First-principles data

## gas-phase reaction HCl + Si(OCH3)(OSiH3)3 → Si(OH)(OSiH3)3 + CH3Cl, second reactant: a molecular model of a methoxy group; surface modeled: silica
r2SCAN-D4//ωB97X-D3(BJ) results
remark: not checked against measurements
activation enthalpy ΔH‡ at 298 K for the singlet pathway from isolated reactants: 201.1 kJ/mol

## a (001) superlattice of anatase TiO2 and ZrO2, 1 and 1 cation planes in turn, stress-free, space group C2, the ideal anatase cell's axes a ≤ b
GGA-PBEsol results
remark: not checked against measurements; the cell is polar, so this may be a frozen ferroelectric's response
formal-charge ionic polarization: 11.5 μC/cm²

## gaseous MnOBr2, name: dibromooxomanganese
ωB97M-V without VV10//ωB97X-D3(BJ) results
permanent dipole moment: 0.27 D

## rutile tin dioxide (space group P4₂/mnm), N_O–Nb_Sn complex, charge 0, atom: Nb with 1 N at 1.86 Å and 5 O at 2.02 to 2.19 Å, part of the defect
r2SCAN ΔSCF results
remark: such values missed their lab check, which had only other elements
Nb 3d binding energy minus that of niobium substituting for tin in charge state +1: -1.31 eV
Nb 3d initial-state CLS vs. Nb_Sn (q = +1): -1.30 eV
final-state contribution to the Nb 3d core-level shift relative to Nb on the Sn site in charge state +1: -0.01 eV